Relaxed structures from a DFT study of a vacancy of O at the 180° domain wall on (010) in polar orthorhombic (Pca21) HfO2

They can include metastable forms and reference structures, such as a clean host or a free molecule. Learned potentials proposed many of the starting structures, and made any amorphous part.

The defect with the wall at one place (Hf72O143), relaxed in r2SCAN+rVV10:
215
Lattice="5.013 5.2835 0 -5.013 5.2835 0 -0.0003 0.0006 45.7953" pbc="T T T"
O -1.248 4.156 -0.003
O 3.764 4.156 -0.003
Hf 0.083 2.55 1.224
Hf -2.421 5.383 1.227
Hf 2.592 5.383 1.227
Hf 0.083 7.833 1.224
O 1.786 1.91 2.263
O -0.721 6.026 2.265
O 4.292 6.026 2.265
O 1.786 7.193 2.263
O -0.778 3.415 2.845
O -3.285 4.519 2.844
O 1.728 4.519 2.845
O -0.778 8.699 2.845
Hf -2.493 2.796 3.911
Hf 2.52 2.796 3.911
Hf 0.013 5.137 3.911
Hf 0.014 10.421 3.911
O -1.227 1.454 4.929
O -3.734 6.479 4.929
O 1.279 6.479 4.929
O -1.227 6.738 4.93
O 1.277 3.844 5.275
O -1.229 4.09 5.275
O 3.783 4.09 5.275
O 1.277 9.127 5.275
Hf 0.026 2.484 6.294
Hf -2.48 5.449 6.294
Hf 2.533 5.449 6.294
Hf 0.026 7.768 6.294
O 1.816 1.934 7.301
O -0.691 6 7.301
O 4.322 6 7.301
O 1.816 7.217 7.301
O -0.691 3.357 7.984
O -3.197 4.576 7.984
O 1.816 4.576 7.984
O -0.691 8.641 7.984
Hf -2.481 2.808 8.991
Hf 2.532 2.808 8.991
Hf 0.025 5.126 8.991
Hf 0.025 10.409 8.991
O -1.232 1.447 10.01
O -3.738 6.486 10.01
O 1.275 6.486 10.01
O -1.232 6.731 10.01
O 1.278 3.837 10.356
O -1.228 4.096 10.356
O 3.784 4.096 10.356
O 1.278 9.121 10.356
Hf 0.011 2.496 11.374
Hf -2.495 5.437 11.374
Hf 2.518 5.437 11.374
Hf 0.011 7.779 11.373
O 1.725 1.876 12.441
O -0.781 6.057 12.441
O 4.232 6.057 12.441
O 1.725 7.16 12.441
O -0.725 3.383 13.021
O -3.231 4.55 13.022
O 1.782 4.55 13.022
O -0.725 8.667 13.021
Hf -2.426 2.742 14.059
Hf 2.587 2.742 14.059
Hf 0.08 5.191 14.059
Hf 0.08 10.474 14.059
O -1.258 1.516 15.293
O 1.25 3.708 15.292
O -1.256 4.223 15.293
O 3.757 4.223 15.293
O -3.764 6.415 15.295
O 1.249 6.415 15.294
O -1.257 6.799 15.293
O 1.25 8.992 15.292
Hf -0.087 2.741 16.526
Hf -2.594 5.189 16.526
Hf 2.419 5.189 16.526
Hf -0.087 8.025 16.526
O -1.79 3.38 17.563
O -4.297 4.549 17.564
O 0.716 4.549 17.563
O -1.791 8.663 17.563
O 0.773 1.876 18.146
O -1.734 6.054 18.147
O 3.279 6.054 18.146
O 0.772 7.159 18.146
Hf -0.018 0.153 19.212
Hf -0.018 5.436 19.212
Hf -2.524 7.777 19.212
Hf 2.488 7.777 19.211
O 1.221 3.837 20.227
O -1.285 4.092 20.229
O 3.728 4.092 20.227
O 1.222 9.121 20.228
O -1.282 1.444 20.576
O -3.789 6.487 20.577
O 1.224 6.486 20.577
O -1.282 6.726 20.577
Hf -0.033 2.808 21.592
Hf -2.541 5.122 21.593
Hf 2.474 5.122 21.592
Hf -0.032 8.09 21.594
O -1.831 3.351 22.597
O -4.341 4.581 22.593
O 0.674 4.58 22.593
O -1.834 8.633 22.591
O 0.68 1.936 23.289
O -1.832 5.993 23.291
O 3.187 5.995 23.288
O 0.679 7.221 23.292
Hf -0.028 0.173 24.29
Hf -0.031 5.448 24.293
Hf -2.533 7.763 24.29
Hf 2.48 7.762 24.296
O 1.222 3.853 25.291
O -1.28 4.076 25.296
O 3.732 4.071 25.28
O 1.227 9.144 25.291
O -1.284 1.425 25.665
O -3.797 6.513 25.676
O 1.222 6.491 25.666
O -1.282 6.716 25.664
Hf -0.021 2.799 26.672
Hf -2.542 5.136 26.674
Hf 2.482 5.107 26.653
Hf -0.022 8.089 26.657
O -1.829 3.345 27.648
O -1.831 8.617 27.643
O 0.688 4.533 27.678
O -4.348 4.604 27.654
O 0.695 7.213 28.349
O -1.815 5.986 28.37
O 3.191 5.973 28.357
Hf -2.518 7.748 29.349
Hf -0.025 0.164 29.353
Hf -0.002 5.454 29.369
Hf 2.522 7.75 29.357
O 1.244 3.855 30.346
O 1.251 9.133 30.344
O -1.262 4.067 30.351
O 3.75 4.064 30.354
O -1.265 1.409 30.748
O -3.768 6.5 30.665
O 1.248 6.498 30.728
O -1.262 6.699 30.74
Hf -0.014 2.814 31.711
Hf -2.522 5.115 31.714
Hf 2.498 5.108 31.727
Hf -0.006 8.093 31.715
O -1.82 3.346 32.715
O -4.33 4.588 32.708
O 0.685 4.579 32.717
O -1.815 8.626 32.722
O 0.693 1.932 33.405
O -1.825 5.981 33.426
O 3.188 5.984 33.432
O 0.685 7.224 33.424
Hf -0.013 0.168 34.419
Hf -0.014 5.453 34.419
Hf -2.519 7.753 34.419
Hf 2.493 7.756 34.42
O 1.24 3.856 35.413
O -1.266 4.067 35.416
O 3.748 4.067 35.417
O 1.24 9.142 35.413
O -1.265 1.427 35.793
O -3.774 6.499 35.789
O 1.24 6.5 35.794
O -1.267 6.709 35.794
Hf -0.013 2.81 36.788
Hf -2.52 5.116 36.787
Hf 2.494 5.115 36.787
Hf -0.013 8.093 36.788
O -1.816 3.349 37.791
O -4.322 4.576 37.791
O 0.692 4.576 37.791
O -1.815 8.632 37.792
O 0.685 1.936 38.487
O -1.822 5.988 38.488
O 3.191 5.989 38.487
O 0.684 7.22 38.489
Hf -0.023 0.163 39.487
Hf -0.023 5.447 39.487
Hf -2.529 7.761 39.487
Hf 2.484 7.761 39.487
O 1.234 3.842 40.504
O -1.272 4.082 40.504
O 3.741 4.082 40.505
O 1.234 9.126 40.504
O -1.276 1.448 40.853
O -3.782 6.476 40.853
O 1.231 6.476 40.854
O -1.276 6.731 40.854
Hf -0.009 2.792 41.868
Hf -2.516 5.132 41.869
Hf 2.497 5.132 41.869
Hf -0.009 8.076 41.868
O -1.725 3.409 42.935
O -4.232 4.514 42.935
O 0.781 4.514 42.935
O -1.725 8.693 42.935
O 0.722 1.904 43.517
O -1.785 6.018 43.519
O 3.229 6.018 43.518
O 0.722 7.187 43.517
Hf -0.08 0.096 44.555
Hf -0.08 5.38 44.555
Hf -2.589 7.828 44.553
Hf 2.424 7.828 44.553
O -1.252 1.581 45.787
O 1.256 3.773 45.784
O -3.759 6.349 45.789
O 1.254 6.349 45.789
O -1.252 6.864 45.787
O 1.256 9.056 45.785

The defect with the wall at one place (Hf72O143), relaxed in r2SCAN+rVV10:
215
Lattice="5.013 5.2835 0 -5.013 5.2835 0 -0.0003 0.0006 45.7953" pbc="T T T"
O -1.301 1.578 0.007
O 1.202 3.771 0.005
O -1.303 4.155 0.009
O 3.71 4.155 0.009
O -3.808 6.347 0.008
O 1.205 6.347 0.008
O -1.301 6.862 0.007
O 1.203 9.054 0.005
Hf 0.034 2.547 1.241
Hf -2.471 5.381 1.243
Hf 2.542 5.381 1.243
Hf 0.034 7.83 1.242
O 1.736 1.907 2.278
O -0.77 6.022 2.279
O 4.244 6.022 2.278
O 1.738 7.191 2.277
O -0.829 3.412 2.859
O -3.335 4.517 2.861
O 1.678 4.517 2.861
O -0.828 8.696 2.86
Hf -2.544 2.795 3.927
Hf 2.469 2.795 3.927
Hf -0.038 5.134 3.928
Hf -0.037 10.418 3.928
O -1.277 1.45 4.941
O -3.783 6.479 4.946
O 1.229 6.479 4.941
O -1.279 6.734 4.942
O 1.226 3.842 5.293
O -1.283 4.084 5.289
O 3.731 4.084 5.29
O 1.226 9.128 5.293
Hf -0.024 2.477 6.309
Hf -2.53 5.447 6.309
Hf 2.484 5.449 6.309
Hf -0.025 7.764 6.308
O 1.767 1.93 7.325
O -0.729 5.989 7.299
O 4.284 5.986 7.305
O 1.774 7.222 7.307
O -0.744 3.35 7.997
O -3.242 4.583 8.011
O 1.769 4.574 8.002
O -0.738 8.637 8.004
Hf -2.544 2.809 9.01
Hf 2.476 2.813 9.016
Hf -0.036 5.111 8.998
Hf -0.029 10.402 9.012
O -1.287 1.418 9.987
O 1.216 6.496 10.001
O -1.283 6.697 9.979
O -3.794 6.5 10.062
O 1.219 3.855 10.379
O -1.287 4.068 10.37
O 3.726 4.069 10.373
O 1.213 9.132 10.38
Hf -0.031 2.466 11.378
Hf -2.524 5.448 11.373
Hf 2.466 5.454 11.358
Hf -0.057 7.751 11.37
O -0.727 5.974 12.37
O 4.28 5.987 12.356
O 1.769 7.214 12.378
O 1.775 4.533 13.049
O -0.72 3.336 13.082
O -3.215 4.606 13.073
O -0.721 8.63 13.078
Hf -2.528 2.807 14.07
Hf 2.484 2.8 14.055
Hf -0.019 5.107 14.074
Hf -0.008 10.42 14.053
O -3.766 6.515 15.049
O -1.268 1.433 15.06
O 1.241 6.493 15.059
O -1.266 6.709 15.06
O 1.241 3.855 15.436
O -1.269 4.07 15.448
O 3.743 4.076 15.431
O 1.236 9.147 15.436
Hf -0.016 2.479 16.436
Hf -2.521 5.459 16.436
Hf 2.495 5.451 16.433
Hf -0.017 7.761 16.43
O 1.792 1.942 17.431
O -0.715 5.99 17.432
O 4.304 5.989 17.428
O 1.793 7.227 17.428
O -0.713 3.346 18.14
O -3.22 4.585 18.138
O 1.791 4.584 18.137
O -0.716 8.632 18.133
Hf -2.525 2.813 19.134
Hf 2.489 2.814 19.136
Hf -0.018 5.118 19.136
Hf -0.017 10.401 19.135
O -1.272 1.428 20.129
O -3.778 6.503 20.13
O 1.235 6.503 20.13
O -1.272 6.713 20.13
O 1.234 3.86 20.508
O -1.272 4.071 20.508
O 3.741 4.071 20.506
O 1.234 9.143 20.506
Hf -0.02 2.477 21.503
Hf -2.526 5.454 21.504
Hf 2.487 5.454 21.503
Hf -0.019 7.76 21.504
O 1.782 1.937 22.506
O -0.725 5.994 22.506
O 4.288 5.993 22.506
O 1.782 7.221 22.506
O -0.72 3.35 23.203
O -3.227 4.581 23.202
O 1.787 4.581 23.203
O -0.72 8.633 23.203
Hf -2.52 2.808 24.204
Hf 2.493 2.808 24.203
Hf -0.013 5.122 24.203
Hf -0.013 10.406 24.203
O -1.271 1.444 25.219
O -3.777 6.487 25.219
O 1.236 6.487 25.219
O -1.271 6.728 25.219
O 1.238 3.838 25.568
O -1.269 4.093 25.568
O 3.744 4.093 25.568
O 1.238 9.122 25.568
Hf -0.029 2.494 26.585
Hf -2.536 5.437 26.585
Hf 2.477 5.437 26.585
Hf -0.029 7.777 26.585
O 1.686 1.876 27.65
O -0.82 6.055 27.65
O 4.193 6.054 27.649
O 1.686 7.16 27.65
O -0.763 3.381 28.233
O -3.27 4.55 28.233
O 1.743 4.55 28.233
O -0.764 8.665 28.232
Hf -2.466 2.741 29.27
Hf 2.546 2.741 29.27
Hf 0.039 5.189 29.271
Hf 0.039 10.473 29.271
O -1.294 1.514 30.5
O 1.208 3.706 30.503
O -1.298 4.221 30.504
O 3.715 4.221 30.504
O -3.801 6.414 30.503
O 1.212 6.414 30.503
O -1.294 6.798 30.5
O 1.208 8.99 30.502
Hf -0.128 2.738 31.737
Hf -2.635 5.187 31.738
Hf 2.378 5.187 31.738
Hf -0.128 8.022 31.737
O -1.83 3.378 32.774
O 3.183 3.378 32.774
O 0.676 4.546 32.775
O 0.676 9.829 32.775
O 0.733 1.872 33.355
O -1.773 6.052 33.355
O 3.24 6.052 33.355
O 0.733 7.156 33.355
Hf -0.059 0.15 34.423
Hf -0.059 5.434 34.423
Hf -2.566 7.775 34.422
Hf 2.447 7.775 34.422
O 1.18 3.833 35.44
O -1.327 4.092 35.439
O 3.686 4.092 35.44
O 1.18 9.116 35.44
O -1.323 1.443 35.785
O -3.829 6.481 35.785
O 1.184 6.481 35.785
O -1.323 6.727 35.785
Hf -0.073 2.803 36.805
Hf -2.58 5.121 36.805
Hf 2.433 5.121 36.805
Hf -0.073 8.087 36.805
O -1.864 3.353 37.811
O 3.149 3.353 37.811
O 0.643 4.572 37.811
O 0.643 9.855 37.811
O 0.643 1.929 38.495
O -1.864 5.995 38.495
O 3.149 5.995 38.495
O 0.643 7.213 38.495
Hf -0.074 0.161 39.502
Hf -0.074 5.445 39.502
Hf -2.581 7.763 39.502
Hf 2.433 7.763 39.502
O 1.181 3.839 40.52
O -1.325 4.085 40.52
O 3.688 4.085 40.52
O 1.181 9.123 40.52
O -1.327 1.45 40.866
O -3.834 6.475 40.866
O 1.179 6.475 40.866
O -1.327 6.733 40.866
Hf -0.061 2.792 41.885
Hf -2.568 5.133 41.885
Hf 2.445 5.133 41.885
Hf -0.061 8.075 41.885
O -1.776 3.41 42.951
O -4.283 4.514 42.951
O 0.73 4.514 42.951
O -1.776 8.693 42.951
O 0.673 1.903 43.531
O -1.834 6.02 43.532
O 3.179 6.02 43.532
O 0.673 7.187 43.531
Hf 2.374 2.545 44.57
Hf -0.131 5.379 44.571
Hf 4.882 5.379 44.571
Hf 2.374 7.829 44.569

The defect with the wall at one place (Hf72O143), relaxed in r2SCAN+rVV10:
215
Lattice="5.013 5.2835 0 -5.013 5.2835 0 -0.0003 0.0006 45.7953" pbc="T T T"
O -1.25 4.155 0
O 3.763 4.155 0
O -3.76 6.347 -0.004
O 1.253 6.347 -0.004
Hf 0.082 2.549 1.226
Hf -2.422 5.383 1.229
Hf 2.591 5.383 1.229
Hf 0.082 7.832 1.226
O 1.785 1.909 2.265
O -0.722 6.026 2.267
O 4.291 6.026 2.267
O 1.785 7.192 2.265
O -0.779 3.414 2.847
O -3.286 4.519 2.847
O 1.727 4.519 2.847
O -0.779 8.698 2.847
Hf -2.494 2.795 3.912
Hf 2.519 2.795 3.912
Hf 0.012 5.136 3.913
Hf 0.012 10.42 3.913
O -1.228 1.453 4.932
O -3.735 6.479 4.931
O 1.278 6.479 4.931
O -1.229 6.737 4.932
O 1.276 3.843 5.277
O -1.231 4.089 5.278
O 3.782 4.089 5.278
O 1.276 9.127 5.277
Hf 0.025 2.483 6.295
Hf -2.481 5.449 6.296
Hf 2.531 5.449 6.296
Hf 0.025 7.767 6.295
O 1.815 1.933 7.303
O -0.692 5.999 7.303
O 4.321 5.999 7.303
O 1.815 7.216 7.303
O -0.692 3.357 7.986
O -3.198 4.575 7.986
O 1.815 4.575 7.986
O -0.692 8.64 7.986
Hf -2.482 2.807 8.993
Hf 2.531 2.807 8.992
Hf 0.024 5.125 8.992
Hf 0.024 10.408 8.993
O -1.233 1.446 10.012
O -3.74 6.485 10.012
O 1.274 6.485 10.012
O -1.233 6.73 10.012
O 1.277 3.836 10.358
O -1.229 4.095 10.358
O 3.784 4.095 10.358
O 1.277 9.12 10.358
Hf 0.01 2.495 11.375
Hf -2.496 5.437 11.375
Hf 2.517 5.437 11.375
Hf 0.01 7.778 11.375
O 1.725 1.876 12.443
O -0.781 6.056 12.442
O 4.232 6.056 12.442
O 1.725 7.159 12.442
O -0.725 3.382 13.024
O -3.231 4.549 13.024
O 1.782 4.55 13.024
O -0.724 8.665 13.023
Hf -2.426 2.741 14.06
Hf 2.587 2.741 14.061
Hf 0.079 5.189 14.061
Hf 0.08 10.473 14.06
O -1.259 1.515 15.295
O 1.249 3.707 15.294
O -1.256 4.222 15.296
O 3.757 4.223 15.294
O -3.765 6.414 15.296
O 1.248 6.414 15.297
O -1.258 6.798 15.295
O 1.25 8.99 15.295
Hf -0.088 2.74 16.527
Hf -2.595 5.189 16.527
Hf 2.419 5.189 16.527
Hf -0.086 8.022 16.528
O -1.788 3.383 17.57
O -4.297 4.547 17.565
O 0.719 4.546 17.567
O -1.79 8.664 17.563
O 0.774 1.873 18.146
O -1.735 6.056 18.146
O 3.282 6.056 18.144
O 0.773 7.159 18.149
Hf -0.021 0.154 19.21
Hf -0.025 5.429 19.213
Hf -2.526 7.78 19.209
Hf 2.489 7.779 19.217
O 1.216 3.827 20.234
O -1.287 4.098 20.237
O 3.726 4.093 20.221
O 1.22 9.12 20.232
O -1.287 1.441 20.578
O -3.801 6.494 20.587
O 1.218 6.473 20.578
O -1.286 6.732 20.576
Hf -0.025 2.788 21.607
Hf -2.548 5.14 21.607
Hf 2.474 5.111 21.586
Hf -0.028 8.082 21.589
O -1.822 3.348 22.587
O 0.693 4.525 22.616
O -4.342 4.598 22.592
O -1.824 8.621 22.581
O -1.806 5.991 23.294
O 3.203 5.979 23.28
O 0.705 7.204 23.272
Hf -0.024 0.16 24.285
Hf -0.003 5.45 24.3
Hf -2.52 7.747 24.278
Hf 2.521 7.75 24.288
O 1.243 3.851 25.28
O -1.264 4.068 25.285
O 3.749 4.067 25.289
O 1.249 9.128 25.278
O -3.768 6.497 25.596
O -1.267 1.411 25.678
O 1.247 6.495 25.657
O -1.263 6.699 25.67
Hf -0.015 2.812 26.643
Hf -2.523 5.114 26.647
Hf -0.008 8.091 26.648
Hf 2.497 5.107 26.66
O -1.821 3.345 27.648
O -4.33 4.586 27.641
O 0.684 4.578 27.649
O -1.816 8.625 27.655
O 0.693 1.931 28.338
O -1.824 5.98 28.358
O 3.189 5.982 28.364
O 0.686 7.223 28.356
Hf -0.013 0.167 29.351
Hf -0.013 5.452 29.352
Hf -2.518 7.752 29.352
Hf 2.494 7.755 29.352
O 1.241 3.856 30.344
O -1.265 4.065 30.347
O 3.748 4.064 30.348
O 1.241 9.142 30.344
O -1.264 1.423 30.727
O -3.774 6.5 30.723
O 1.241 6.5 30.727
O -1.266 6.706 30.728
Hf -0.013 2.81 31.719
Hf -2.52 5.113 31.719
Hf 2.493 5.112 31.719
Hf -0.013 8.094 31.719
O -1.824 3.342 32.717
O -4.33 4.581 32.716
O 0.683 4.581 32.717
O -1.824 8.625 32.717
O 0.682 1.938 33.425
O -1.825 5.983 33.425
O 3.188 5.983 33.425
O 0.681 7.223 33.426
Hf -0.015 0.168 34.421
Hf -0.015 5.451 34.421
Hf -2.522 7.754 34.421
Hf 2.491 7.754 34.421
O 1.239 3.856 35.417
O -1.268 4.065 35.417
O 3.745 4.065 35.417
O 1.239 9.14 35.417
O -1.268 1.424 35.795
O -3.775 6.498 35.795
O 1.238 6.498 35.795
O -1.268 6.708 35.795
Hf -0.015 2.808 36.789
Hf -2.521 5.114 36.789
Hf 2.492 5.114 36.789
Hf -0.015 8.092 36.789
O -1.817 3.347 37.793
O -4.324 4.575 37.793
O 0.689 4.574 37.793
O -1.817 8.631 37.793
O 0.683 1.935 38.49
O -1.824 5.987 38.49
O 3.189 5.987 38.49
O 0.683 7.218 38.49
Hf -0.025 0.162 39.489
Hf -0.024 5.445 39.489
Hf -2.531 7.759 39.489
Hf 2.482 7.759 39.489
O 1.233 3.841 40.506
O -1.273 4.081 40.506
O 3.74 4.081 40.507
O 1.233 9.124 40.506
O -1.277 1.446 40.856
O -3.784 6.475 40.855
O 1.229 6.475 40.855
O -1.277 6.73 40.856
Hf -0.011 2.791 41.87
Hf -2.517 5.131 41.871
Hf 2.496 5.131 41.871
Hf -0.011 8.075 41.87
O -1.727 3.408 42.937
O -4.234 4.513 42.937
O 0.779 4.513 42.937
O -1.727 8.691 42.937
O 0.721 1.902 43.519
O -1.786 6.016 43.521
O 3.227 6.016 43.521
O 0.721 7.186 43.519
Hf -0.082 0.095 44.557
Hf -0.082 5.378 44.557
Hf -2.591 7.827 44.555
Hf 2.422 7.827 44.555
O -1.253 1.579 45.789
O 1.254 3.772 45.786
O -1.253 6.863 45.789
O 1.254 9.055 45.786

The defect with the wall at one place (Hf72O143), relaxed in r2SCAN+rVV10:
215
Lattice="5.013 5.2835 0 -5.013 5.2835 0 -0.0003 0.0006 45.7953" pbc="T T T"
O -1.254 4.156 0.002
O 3.759 4.156 0.002
O -3.763 6.348 -0.003
O 1.25 6.348 -0.003
Hf 0.079 2.552 1.227
Hf -2.423 5.386 1.23
Hf 2.59 5.386 1.23
Hf 0.079 7.835 1.227
O 1.784 1.915 2.264
O -0.723 6.029 2.267
O 4.29 6.03 2.267
O 1.784 7.198 2.264
O -0.78 3.419 2.848
O -3.288 4.524 2.848
O 1.725 4.524 2.848
O -0.78 8.702 2.848
Hf -2.497 2.801 3.913
Hf 2.516 2.801 3.913
Hf 0.01 5.141 3.915
Hf 0.01 10.424 3.915
O -1.23 1.457 4.93
O -3.737 6.486 4.929
O 1.276 6.486 4.929
O -1.23 6.741 4.93
O 1.273 3.851 5.278
O -1.233 4.092 5.279
O 3.78 4.092 5.279
O 1.273 9.135 5.278
Hf 0.024 2.488 6.295
Hf -2.482 5.457 6.295
Hf 2.531 5.457 6.295
Hf 0.024 7.771 6.295
O 1.823 1.946 7.295
O -0.684 5.999 7.296
O 4.329 5.999 7.296
O 1.823 7.229 7.295
O -0.689 3.36 7.991
O -3.196 4.586 7.991
O 1.817 4.586 7.991
O -0.689 8.643 7.991
Hf -2.49 2.82 8.994
Hf 2.523 2.82 8.994
Hf 0.016 5.127 8.995
Hf 0.016 10.41 8.995
O -1.237 1.439 9.992
O -3.744 6.509 9.992
O 1.269 6.509 9.992
O -1.237 6.722 9.992
O 1.27 3.867 10.367
O -1.237 4.081 10.367
O 3.776 4.081 10.367
O 1.27 9.15 10.367
Hf 0.016 2.486 11.364
Hf -2.49 5.463 11.364
Hf 2.523 5.462 11.364
Hf 0.016 7.769 11.364
O 1.818 1.947 12.367
O -0.69 6.003 12.368
O 4.324 6.003 12.367
O 1.816 7.229 12.368
O -0.684 3.36 13.063
O -3.191 4.59 13.063
O 1.822 4.59 13.064
O -0.684 8.643 13.063
Hf -2.484 2.819 14.063
Hf 2.53 2.818 14.064
Hf 0.024 5.133 14.063
Hf 0.022 10.415 14.064
O -1.236 1.453 15.078
O -3.741 6.498 15.078
O 1.272 6.497 15.083
O -1.234 6.738 15.08
O 1.275 3.849 15.431
O -1.232 4.103 15.428
O 3.781 4.103 15.43
O 1.275 9.132 15.43
Hf 0.008 2.502 16.438
Hf -2.497 5.448 16.445
Hf 2.514 5.448 16.448
Hf 0.011 7.785 16.446
O 1.724 1.889 17.508
O -0.781 6.065 17.511
O 4.234 6.065 17.505
O 1.727 7.173 17.515
O -0.722 3.396 18.087
O -3.231 4.567 18.096
O 1.786 4.563 18.103
O -0.726 8.678 18.092
Hf -2.412 2.76 19.13
Hf 2.583 2.755 19.124
Hf 0.069 5.191 19.136
Hf 0.069 10.477 19.127
O -1.258 1.52 20.343
O 1.238 3.695 20.369
O -1.258 4.233 20.369
O 3.753 4.226 20.367
O -3.783 6.416 20.375
O 1.235 6.401 20.389
O -1.264 6.809 20.35
O 1.248 8.99 20.362
Hf -0.065 2.692 21.616
Hf -2.608 5.206 21.607
Hf 2.412 5.174 21.6
Hf -0.073 8 21.582
O -1.751 3.373 22.637
O -4.275 4.546 22.643
O -1.758 8.653 22.634
O 0.762 4.457 22.68
O -1.7 6.052 23.209
O 3.359 6.068 23.163
O 0.828 7.107 23.175
Hf -2.534 7.749 24.244
Hf -0.012 0.128 24.274
Hf -0.003 5.417 24.287
Hf 2.519 7.762 24.272
O 1.231 3.809 25.299
O -1.276 4.083 25.294
O 3.737 4.091 25.3
O 1.238 9.087 25.289
O -1.278 1.425 25.645
O -3.775 6.462 25.581
O 1.236 6.462 25.629
O -1.277 6.714 25.638
Hf -0.028 8.076 26.647
Hf -0.028 2.795 26.65
Hf -2.533 5.111 26.651
Hf 2.484 5.104 26.659
O -4.329 4.572 27.647
O -1.82 3.341 27.654
O 0.682 4.564 27.656
O -1.817 8.623 27.662
O 0.7 1.916 28.332
O -1.816 5.981 28.348
O 0.692 7.207 28.344
O 3.198 5.983 28.352
Hf -0.016 0.156 29.349
Hf -0.017 5.442 29.351
Hf -2.522 7.747 29.353
Hf 2.489 7.748 29.351
O 1.236 3.846 30.346
O -1.271 4.06 30.348
O 3.743 4.06 30.35
O 1.235 9.132 30.346
O -1.27 1.418 30.724
O -3.778 6.49 30.721
O 1.236 6.491 30.724
O -1.271 6.701 30.726
Hf -0.019 2.803 31.719
Hf -2.525 5.106 31.72
Hf 2.488 5.106 31.72
Hf -0.019 8.086 31.72
O -1.828 3.336 32.718
O -4.334 4.573 32.717
O 0.679 4.574 32.717
O -1.827 8.619 32.718
O 0.679 1.931 33.424
O -1.828 5.978 33.424
O 3.185 5.978 33.424
O 0.679 7.215 33.425
Hf -0.019 0.162 34.421
Hf -0.019 5.445 34.421
Hf -2.526 7.749 34.422
Hf 2.487 7.749 34.422
O 1.235 3.851 35.417
O -1.272 4.06 35.417
O 3.741 4.06 35.417
O 1.235 9.134 35.417
O -1.272 1.419 35.795
O -3.779 6.492 35.795
O 1.234 6.492 35.795
O -1.272 6.702 35.795
Hf -0.019 2.803 36.79
Hf -2.525 5.109 36.79
Hf 2.488 5.109 36.79
Hf -0.019 8.087 36.79
O -1.821 3.343 37.793
O -4.328 4.57 37.793
O 0.685 4.57 37.793
O -1.821 8.626 37.793
O 0.679 1.93 38.49
O -1.828 5.983 38.49
O 3.186 5.983 38.49
O 0.679 7.214 38.49
Hf -0.028 0.158 39.489
Hf -0.028 5.442 39.489
Hf -2.535 7.756 39.49
Hf 2.478 7.756 39.49
O 1.229 3.837 40.506
O -1.278 4.078 40.507
O 3.736 4.078 40.507
O 1.229 9.121 40.506
O -1.281 1.443 40.856
O -3.787 6.472 40.855
O 1.226 6.472 40.855
O -1.281 6.727 40.856
Hf -0.014 2.788 41.87
Hf -2.521 5.128 41.872
Hf 2.492 5.128 41.872
Hf -0.014 8.072 41.87
O -1.73 3.405 42.937
O -4.237 4.51 42.937
O 0.776 4.51 42.937
O -1.729 8.689 42.937
O 0.719 1.9 43.518
O -1.789 6.014 43.521
O 3.224 6.014 43.521
O 0.718 7.183 43.518
Hf -0.084 0.094 44.558
Hf -0.084 5.377 44.558
Hf -2.595 7.826 44.555
Hf 2.418 7.826 44.555
O -1.255 1.581 45.788
O 1.25 3.773 45.783
O -1.255 6.864 45.788
O 1.25 9.056 45.783
